Simulation summary

crystal; symmetry; system; method; remark; result
AgAlSiTe4; I-4; neutral Al vacancy, 35-atom cell; optB88-vdW; -; theoretical HOMO-LUMO gap 0.000 eV
CuMn4S8; F-43m; -; DFT-r2SCAN; not the ground state; "average DOS within approximately ±0.4 eV of the Fermi level 0.335 states/eV per atom; spin polarization ratio near the Fermi energy 71.11 %; maximum site-projected spin moment 3.383 Bohr magnetons"
SnAg2PdMg4; R-3m; neutral Mg vacancy (14-fold site), 32-atom supercell, elemental reference states; r²SCAN+rVV10; doubtful; formation enthalpy 1.1 eV
Sr2ZnPBi; P-1; -; DFT-HSE06; -; "theoretical widest DOS gap near the Fermi level E_F 0.791 eV; theoretical HOMO-LUMO gap 0.791 eV"
Mo5Ta4(110) slab; I4/mmm; film 6.8 angstroms in thickness; DFT-PBEsol; -; surface energy 3.0 J/m^2
Al3CuFe2; -; (110) thin film, t ≈ 8 Å, outermost Cu atoms replaced with Mn; HSE12s; -; theoretical E_gap 0.0 eV
VCo2Ga3; P4/mmm; -; DFT-PBEsol; -; lowest Γ-point phonon frequency excluding acoustic modes (imaginary reported as negative) 117.7 cm-1
HgNaCsTe2(100) slab; I-4m2; film 11.9 angstroms in thickness; WC; -; valence band maximum below the vacuum level 4.0 eV
ordered Cd0.625Hg0.375Te; Cm; -; DFT-r2SCAN; -; "lattice parameter a 8.041 Å; unit cell dimension b 4.643 Å; c lattice constant 30.41 Å"
RaAs3; C2/m; Rb-on-Ra substitution, site fraction 1/8; DFT-r2SCAN; -; substitution energy E_sub 1.4 eV
HfLi2K2Se4; C2/m; -; DFT-r2SCAN; -; E_form -1.5 eV per atom
Pd12Sn3Bi; P4/mmm; -; DFT-PBEsol; -; average DOS within approximately ±0.4 eV of the Fermi level 0.302 states/eV per atom
SnNa2GeF4Br2; Pm; -; DFT-r2SCAN; -; E_form -2.1 eV per atom
Ir2RuW3; P4/mmm; -; r²SCAN+SOC; -; average DOS within approximately ±0.2 eV of the Fermi level 0.615 states/eV per atom
ZnCaBaAs2(110) slab; Cmc2_1; film 16.7 angstroms in thickness; DFT-PBEsol; -; "average distance from each atom to its closest neighbor 2.722 Å; distance between the top and bottom atomic planes of the slab 16.06 Å; smallest interatomic separation 2.441 Å"
Cu2Pt(10-10) slab; P-3m1; film 4.6 angstroms in thickness; r²SCAN+D3(BJ)-ATM+SOC; -; surface energy 2.1 J/m^2
vacancy-ordered double perovskite TiK2Cl6; -; Ba-on-K substitution, site fraction 1/8; MVS; -; "M_tot per cell 0.988 Bohr magnetons; maximum site-projected spin moment 0.256 Bohr magnetons"
AlRh2Mo(110) slab; P4/mmm; film 6.0 angstroms in thickness; DFT-HSE06; -; theoretical E_gap 0.0 eV
W5Ta; C2/m; -; BEEF-vdW; doubtful: it includes the strain energy of another functional's geometry; E_form -0.1 eV per atom
PdPtTe4(110) slab; C2/m; film 4.0 angstroms in thickness; DFT-HSE06; -; average DOS within approximately ±0.2 eV of the Fermi level 0.532 states/eV per atom
2H-AlAuO2; P6_3/mmc; -; DFT-r2SCAN; -; conduction-band effective mass 0.57 m_e
NaIrS2; P-3m1; (10-10) surface, 15.7 Å film; vdW-DF3-opt2; -; surface energy 1.0 J/m^2
RbCl2F; P4/mmm; neutral Cl vacancy, supercell of 32 atoms; DFT-HSE06; -; "theoretical widest DOS gap near the Fermi level E_F 2.856 eV; theoretical HOMO-LUMO gap 2.856 eV; M_tot per cell 1 Bohr magnetons"
K4Ag2SbBi; Amm2; -; DFT-HSE06; -; volume per atom 36 Å3/atom
TaTiSr2O6; Fm-3m; neutral N interstitial defect, 30-atom supercell, elemental reference states; DFT-r2SCAN; -; formation enthalpy 7.8 eV
WV2Si6(001) slab; C222; film 19.1 angstroms in thickness; MACE-MPA-0 (machine-learned potential); -; surface energy 1.9 J/m^2
β′-MoO3; -; Zr-on-Mo substitution (site 2 of 2), site fraction 1/8; HISS; -; "theoretical HOMO-LUMO gap 2.750 eV; M_tot per cell 2 Bohr magnetons; maximum site-projected spin moment 0.834 Bohr magnetons"
CuHfSc(100) slab; P4/nmm; film 4.7 angstroms in thickness; N12; -; average DOS within approximately ±0.2 eV of the Fermi level 1.492 states/eV per atom
SrAg5Se4; Immm; (100) surface, 8.4 Å film; DFT-r2SCAN; -; surface energy 0.4 J/m^2
KInO2; P63/mmc; (11-20) surface, 5.0 Å film; DFT-PBEsol; -; theoretical lowest direct band-gap energy E_dir 1.846 eV
NiBa2O4; I4/mmm; -; r²SCAN+rVV10; -; volume per atom 14 Å3/atom
pilsenite (Bi4Te3); -; -; DFT-r2SCAN; -; theoretical HOMO-LUMO gap 0.023 eV